{"compound": "Ge(100)-2×1 with each dimer capped by one OH and one H and all OH aligned along one side of the row", "system": "etch step (*Ge)2(*GeH)Ge(OH) + HF(g) → (*Ge)2(*GeH)GeF + H2O(g) (HF replacing OH), the Ge whose 1.80 Å bond is severed, initially bonded to O (1.80 Å) and Ge (2.44, 2.45, 2.52 Å), simulation cell of 1.28 nm²", "method": "HSE06-D3(BJ)//r2SCAN+rVV10 with a ωB97M-V cluster correction", "remark": "r2SCAN+rVV10 missed its lab check on barriers", "activation energy from the adsorbed state [eV]": 0.61, "relative TS energy (separated reactants = 0) [eV]": -0.10, "reverse barrier height measured from the adsorbed product state [eV]": 0.69, "effective barrier (largest energy rise from an earlier to a later state along the pathway, including desorption) [eV]": 0.61}
{"compound": "a-SiO₂ surface with an areal OH density of 4.1 × 10¹⁴ cm⁻²", "system": "reaction O-H* + O-BH2* → (O)2BH* + H2 (later ligand exchange; following O-H* + BH3 → O-BH2* + H2; the grafted B is bonded to one O and one OH of the surface), calculated in a cell of 1.45 square nanometers", "method": "HSE06-D3(BJ)//r2SCAN+rVV10 with a ωB97M-V cluster correction", "remark": "r2SCAN+rVV10 missed its lab check on barriers; one patch of a glass that a learned potential made", "reaction barrier [eV]": 1.17, "E_a,rev (from adsorbed products) [eV]": 2.14}
{"compound": "Si(100)-(2×1) fully terminated by H–Si–Si–OH dimers, all oriented the same way along the row", "system": "reaction O-H* + AlMe2(OiPr) → O-AlMe(OiPr)* + CH4 (first ligand exchange), calculated in a cell of 1.18 square nanometers", "method": "RPBE//r2SCAN+rVV10", "remark": "r2SCAN+rVV10 missed its lab check on barriers", "activation energy from the adsorbed state [eV]": 0.57, "relative energy of the TS (separated reactants = 0) [eV]": 0.33, "E_a,rev (from adsorbed products) [eV]": 1.56}